Crystal & Symmetry & Case & Method & Remark & Maximum zone-center phonon frequency (no LO-TO splitting) [cm⁻¹] \\
\hline
GeIn$_{2}$S$_{2}$Te$_{2}$ & R3m, no. 160 & on the lattice of SnIn2S2Te2 & rVV10 & without LO-TO splitting & 204 \\
Ba2Zn4AlGaGe2 & Amm2 & - & PET-MAD-S 1.6 (machine-learned potential) & without LO-TO splitting & 276 \\
MnIrCo4 & F-43m & - & DFT (r2SCAN) & without LO-TO splitting & 396 \\
Sr$_{3}$BiBr$_{3}$ & Pm-3m, no. 221 & - & HISS & without LO-TO splitting & 154 \\
C54 RuAl$_{2}$ & - & at 4 GPa & DFT (PBEsol) & without LO-TO splitting & 484 \\
Au$_{3}$Sn & Pmmn, no. 59 & - & PET-OMAD-S (machine-learned potential) & without LO-TO splitting & 143 \\
Nb$_{5}$Ga & P2/m, no. 10 & +0.75% uniaxial strain along [100] & MACE-MPA-0 (machine-learned potential) & without LO-TO splitting & 226 \\
Y$_{4}$AsS$_{3}$ & I4/mmm, no. 139 & - & PET-MAD-S 1.6 (machine-learned potential) & without LO-TO splitting & 267 \\
MnV$_{4}$W & F-43m, no. 216 & - & DFT (r2SCAN) & without LO-TO splitting & 427 \\
K2HfH6 & P-62m & +1.5% biaxial strain in the (0001) plane, other dimensions held & DFT (PBEsol) & without LO-TO splitting & 1382 \\
InAl$_{3}$P$_{3}$As & P3m1, no. 156 & - & r²SCAN+D3(BJ) & without LO-TO splitting & 463 \\
Hf3ZrIn2C2 & P3m1 & - & MACE-MPA-0 (machine-learned potential) & without LO-TO splitting & 488 \\
La3Zn2Ga & Cmmm & - & hybrid DFT (HSE06) & without LO-TO splitting & 142 \\
Ca$_{2}$CdNSb & P4/mmm, no. 123 & - & PET-MAD-S 1.6 (machine-learned potential) & without LO-TO splitting & 462 \\
half-Heusler ZrPdGe & - & - & AM05 & without LO-TO splitting & 219 \\
MnAu$_{2}$Ga & Fm-3m, no. 225 & +2.4% uniaxial strain along [110] & MACE-MPA-0 (machine-learned potential) & without LO-TO splitting & 156 \\
Ga3NAs2 & I-4m2 & - & DFT (r2SCAN) & without LO-TO splitting & 452 \\
TiNbP$_{2}$ & P-3m1, no. 164 & - & optB88-vdW & without LO-TO splitting & 379 \\
YHf$_{2}$TaO$_{8}$ & I-4m2, no. 119 & - & DFT (r2SCAN) & doubtful: two programs disagree under PBEsol; without LO-TO splitting & 903 \\
SrPdGa & P-6m2, no. 187 & - & SevenNet-l3i5 (machine-learned potential) & without LO-TO splitting & 167 \\
Nb$_{2}$MoRu$_{9}$ & P-3m1, no. 164 & - & PET-MAD-S 1.6 (machine-learned potential) & without LO-TO splitting & 226 \\
Cu2Pt3 & P-3m1 & - & EAM (force field) & without LO-TO splitting & 238 \\
Hf5Pt3 & P-4m2 & - & PET-MAD-S 1.6 (machine-learned potential) & without LO-TO splitting & 224 \\
CaS$_{2}$O$_{6}$ & R3, no. 146 & - & r²SCAN+D3(BJ) & without LO-TO splitting & 1230 \\